First-principles data

monoclinic Ga5Co2Ti4 in P2/m was studied in DFT (r2SCAN), where its formation energy equals -0.4 eV per atom.
monoclinic K2Co(C2O4)2·6H2O in P21/c was studied in r2SCAN+U+rVV10, where its formation energy equals -1.3 eV per atom.
Within r2SCAN+rVV10, cubic ZrScBa2Se6 in Fm-3m is found to have a formation energy of -1.9 eV per atom.
Within r2SCAN+rVV10, monoclinic TbCeNa2Se4 in P2/m is found to have a formation energy of -2.0 eV per atom.
Within DFT (r2SCAN), hexagonal In6Au4K in P-6m2 is found to have a formation energy of -0.3 eV per atom.
Within DFT (r2SCAN), tetragonal Al4NiCa2Ge2 in I4/mmm is found to have a formation energy of -0.6 eV per atom.
orthorhombic Sn2Au5Sr in Immm was studied in DFT (r2SCAN), where its formation energy equals -0.4 eV per atom.
Within r2SCAN+U, monoclinic V2FeCuO7 in C2 is found to have a formation energy of -1.9 eV per atom.